compound & symmetry & case & functional & remark & result \\
\hline
tristrontium tungstate & R-3 & Ta-for-W substitution (TaW) (site 1 of 2), 1 in 4 & LDA & - & total magnetization of the cell 0.957 Bohr magnetons; maximum atom-resolved spin moment 0.087 Bohr magnetons \\
TlCs2Cl5 & I4mm & (1 0 0) surface plane, 7.7 Å film & SOGGA & - & electron affinity 4.40 eV \\
lanthanum cobalt oxyphosphide & P4/nmm & (1 0 0) surface plane, 3.9 Å film & LDA & - & net magnetic moment μ 0.00 μB/atom \\
In6PAs2Sb3 & P3m1 & C-for-P substitution (CP), 1 in 4 & r²SCAN & - & substitution energy E_sub 3.49 eV \\
MnFe5Co2Ni2 & P4mm & Ir substituting for Co (next to 4 Co and 8 Fe), 25% Ir & PBEsol & doubtful & lattice constant a 2.465 angstrom; lattice constant c 17.55 angstrom; mean distance between the dopant and its 12 nearest neighbours 2.509 angstrom; volumetric strain based on volume per atom 1.514 % \\
Ir2V & I41/amd & (1 0 1) surface plane, 11.2 Å film & LDA & doubtful & workfunction 4.52 eV \\
MgBe2Hg9S6Te6 & Cm & - & HSE12+SOC & - & average volume per atom 27.6 Å3/atom \\
SnGe11 & R3 & - & r²SCAN & - & electronic DOS in a window of about ±0.4 eV centered on the Fermi energy 0.037 states/eV per atom \\
Ga5Mg & R32 & neutral Ga-on-Mg antisite defect (GaMg), 24-atom cell & r²SCAN & - & electronic DOS in a window of about ±0.4 eV centered on the Fermi energy 0.347 states/eV per atom \\
Sn4Pd2Sb & R-3m & neutral Sn vacancy defect (VSn) (4-fold site), 28-atom cell, from the pure elements & LAK & doubtful: it includes the strain energy of another functional's geometry & formation enthalpy -0.16 eV \\
HfCuTlS3 & Cmcm & (1 1 0) surface plane, 10.6 Å film & sX-LDA & - & IP 5.65 eV \\
Zn4Au2Zr3 & C2/m & - & PBEsol & - & Θ_D (elastic) 305.5 K \\
SnSi2Ge3 & C2/m & (110) surface, 7.9 Å film, hydrogen-capped & LDA & - & calculated VBM–CBM gap 0.99 eV \\
Zn4CdSeTe4 & R3m & (11-20) surface plane, 4.3 Å film & HSE06 & - & electron affinity 2.90 eV \\
epsilon-iron monosilicide & P213 & - & PBEsol+DMFT & - & largest lasting magnetic moment of any d shell in the paramagnetic regime 0.280 Bohr magnetons; largest unscreened (instantaneous) d-shell local moment 1.601 Bohr magnetons \\
AlSiP3 & Pnma & (001) surface, 12.1 Å film & r²SCAN & - & electron affinity 4.67 eV \\
GaIr4Y2Ge3 & P-4m2 & neutral Ge vacancy defect (VGe) (4-fold site), 30-atom cell & r²SCAN & - & average nearest-neighbor outward relaxation at the defect site -0.638 angstrom; maximum host-atom displacement Δr_max 0.658 angstrom \\
NiMnF6 & R-3 & Ti-for-Mn substitution (TiMn), 1 in 4 & PBEsol & - & total magnetization of the cell 17 Bohr magnetons; maximum atom-resolved spin moment 2.592 Bohr magnetons \\
La2FeGe4 & Amm2 & (010) surface, 8.7 Å film & PBEsol & - & nearest-neighbor distance averaged over all atoms 2.549 angstrom; geometric slab thickness excluding atomic radii 6.956 angstrom; closest atom–atom distance 2.227 angstrom \\
NbBaAs & P4/nmm & neutral Ba vacancy defect (VBa), 24-atom cell & r2SCAN+D3(BJ) & - & electronic DOS in a window of about ±0.4 eV centered on the Fermi energy 0.444 states/eV per atom \\
Au2GaSn2 & Cmc21 & (010) surface, 6.5 Å film & HSE06 & - & electronic DOS in a window of about ±0.2 eV centered on the Fermi energy 0.206 states/eV per atom \\
Sc6SiSe5 & - & (010) surface slab, about 12 Å thick ({110} on the underlying cubic axes), with Y for the outermost Sc & r²SCAN & - & workfunction 2.59 eV \\
AlGaIn2O6 & P1 & neutral O vacancy defect (VO) (site 2 of 6), 30-atom cell, from the pure elements & PBEsol & - & formation enthalpy 3.72 eV \\
HfO2 & P42/nmc & (101) surface, 8.8 Å film & SevenNet-l3i5 (machine-learned potential) & - & specific surface energy 1.06 J m⁻² \\